alpha-quartz SiO2 [P3_221, trigonal], Pb replacing Si, total magnetic moment 1 μB for q = -1 and 0 μB for q = -2; HSE06 hybrid DFT (remark: one vibration describes it poorly; such values missed their lab check); electron–phonon coupling strength (Huang–Rhys factor) in charge state -1, from the geometry of charge state -2: 93; effective phonon energy ħΩ in charge state -1, along the -1/-2 configuration coordinate: 17 meV; electron–phonon coupling strength (Huang–Rhys factor) in charge state -2, from the geometry of charge state -1: 45; effective phonon energy ħΩ in charge state -2, along the -1/-2 configuration coordinate: 34 meV; emission linewidth at 0 K for hole capture by the -2 charge state: 0.52 eV
α-MoTe2, Si interstitial defect; DD-RSH-CAM; shortest Si–Mo bond length, q = 0: 2.34 angstrom
low-density amorphous InGaZnO4 (5.24 g/cm³), Ga atom (bonded to 4 O at 1.80 to 1.93 Å), undefected host, quenched structure no. 4; HSE06 on r²SCAN geometries (remark: such values missed their lab check; a learned potential made the glass); C_Q(⁷¹Ga): 25.9 MHz
GaP (gallium phosphide) [F-43m, cubic], selenium replacing phosphorus at the intrinsic stacking fault on the (111) plane, q = +1; r²SCAN (VASP) (remark: not checked against measurements; uncertain by about 0.005 eV from the potential step across the fault); dopant segregation energy at the site closest to the fault plane, taken from the side of the polar fault with the lower dopant energy, negative values meaning segregation is favored: -0.025 eV
phosphosilicate glass with one P to eight Si (modelled as Si32P4O74), one Kr atom; r²SCAN on r²SCAN+rVV10 geometries (remark: not checked against measurements; the glass is a bond-switching model); solution energy at the most stable site (relative to the free gas, negative if bound, median of 5 cells): 0.01 eV
bare Cu(111) surface, ordered monolayer of the thiol C10H5F17S (R-SH → RS* + ½ H2, R = 1H,1H,2H,2H-perfluorodecyl), Γ = 2.6 molecules nm⁻², 1/cell; r²SCAN+rVV10 on rev-vdW-DF2 geometries (remark: this kind of calculation missed its lab check; without the metal adatoms that real thiolates bind; such changes were mostly too negative); work-function modification Δϕ due to the coating: -0.22 eV
a-In–Ga–Zn–O with cation ratio In:Ga:Zn = 2:1:2, Zn atom (bonded to 4 O; 3.37 Å from the defect) at interstitial H (charge +1; as a hydroxyl; nearest metals Zn at 2.5 Å, Zn at 2.5 Å, Zn at 2.5 Å, In at 2.6 Å and In at 2.7 Å); r2SCAN meta-GGA (remark: not checked against measurements; a learned potential made the glass; the structure isn't a minimum in HSE06; without the cell's charged background, about 0.2 eV higher per unit of positive charge; with the core hole its sign may differ); initial-state chemical shift of the Zn 1s binding energy from its mean in the defect-free film: -0.18 eV; initial-state ΔBE(Zn 1s) vs. the same atom without the defect: -0.06 eV
gaseous MoH(CO)4, name: tetracarbonylhydridomolybdenum; ωB97X-D3(BJ); Mo–H separation: 1.676 angstrom; shortest Mo–C bond length (central atom to ligand): 2.023 angstrom; maximum Mo–C distance (central atom to ligand): 2.043 angstrom; narrowest C–Mo–C angle: 90 °; largest C–Mo–C bond angle: 179 °; θ_min(C–Mo–H): 67 °
zincblende GeSi [F-43m, cubic], In replacing Si, ordered model, q = -1, without phonon-carrier scattering; PBEsol (partly with r²SCAN force constants) + T-matrix and Boltzmann transport (remark: the same calculation in r2SCAN missed its lab check on dopants that give free carriers; the real, disordered material conducts heat much less well); defect concentration at which κ_latt(300 K) is 10% below its defect-free value: 1.3e+18 cm^-3; defect concentration at which κ_latt(300 K) is 50% below its defect-free value: 5.1e+19 cm^-3
bare W(110), reaction C2H5O* → C2H4O + H* at a full inhibitor layer of ethanol (bound by EtOH → C2H5O* + ½ H2; 6.7 per nm²), 1.48 nm² cell; rev-vdW-DF2//r²SCAN+rVV10 (remark: r2SCAN+rVV10 missed its lab check on layers' densities and losses); energy barrier to reaction: 0.75 eV; reaction energy before product desorption: 0.16 eV; E_rxn, separated final state: 1.34 eV; byproduct desorption energy, E_des: 1.18 eV
NH2/NH-terminated β-Si3N4(0001) with 6.0 NH2 nm⁻² and 6.0 NH nm⁻², Si atom (in H4NSi; bonded to 2 H and N, and to N of the surface) of the adsorbed product of the step N-SiH2I* + NH3 → N-SiH2(NH2)* + HI (earlier: SiH2I2 binds at N-H and loses I as HI), surface coverage 0.67 nm⁻²; PBEsol ΔSCF on r²SCAN+rVV10 geometries (remark: its lab check passed, but had no case like this; the product may have lower forms); Si 2p3/2 binding energy (referenced to the vacuum level of the adsorbate-free surface, calibrated to one measured line): 105.29 eV; Si 2p3/2 core-level shift with respect to the substrate line: 0.74 eV
wurtzite AlN with Lu on 8.33% of the cation sites, (0001) film at 0% biaxial strain, one quasi-random Al44Lu4N48 cell, uniform polarization reversal through the layered hexagonal structure; r²SCAN+rVV10; saddle-point volume per cation site: 19.31 Å3; saddle-point c/a ratio: 1.418; computed bandgap energy (at the transition state): 3.29 eV